Formula & System & Theory & Remark & Result \\
\hline
Ni replacing Al at the coincidence heterointerface of NiAl(110) and the Ta-terminated (0001) face of WC-prototype TaN & 13:20 surface-cell coincidence at 16.1° rotation, TaN strained by 1.5% and -0.6%, one antisite atom per 1.51 nm² & r²SCAN & not checked against measurements; an idealized interface, with no sites tried inside the TaN; the host has moments that may be an artifact; the conductor would break within itself first & free-surface segregation energy in NiAl, antisite on the NiAl fracture surface, referenced to a bulk substitutional site (negative if bound) 0.03 eV \\
In-Ga-Zn oxide (amorphous, 1:3:2 metal atomic ratio) & O atom (neighbours Zn at 1.97 Å (which has 4 O), Zn at 2.00 Å (4 O), Zn at 2.07 Å (4 O), In at 2.09 Å (5 O)), pristine, quenched model 4, 1 eV broadening, energies calibrated against the measured ZnO peak & LAK with a full core hole on r²SCAN geometries & such values missed their lab check; a learned potential made the glass & O K-edge absorption onset at a cross section of 0.25 Mb 531.58 eV; center of mass of the O K-edge XAS spectrum between 528 and 548 eV 538.46 eV; energy of the 1st of 3 peaks in the oxygen K-edge X-ray absorption spectrum 534.0 eV; position of the 2nd of 3 oxygen K-edge absorption peaks 537.6 eV; position of the 3rd of 3 oxygen K-edge X-ray absorption peaks 545.0 eV \\
amorphous InGaZnO4 of low density (5.53 g/cm³) & O atom (bonded to 1 Ga and 2 Zn at 1.82 to 1.98 Å), defect-free, quenched sample 7 & HSE06 on r²SCAN geometries & such values missed their lab check; a learned potential made the glass & ¹⁷O quadrupole coupling constant (C_Q) 5.77 MHz \\
clean (110) surface of NiAl & N atom (bonded to N, and to Al and 2 Ni of the surface) of intact adsorbed N2O, surface concentration Γ = 1.08 nm⁻² & PBEsol ΔSCF on r²SCAN+rVV10 geometries & not checked against measurements; at best metastable, as a reacted form is lower & N 1s core-level shift vs. N-bonded N in gaseous N2O (adsorbate-free surface work function added to the binding energy) -5.36 eV \\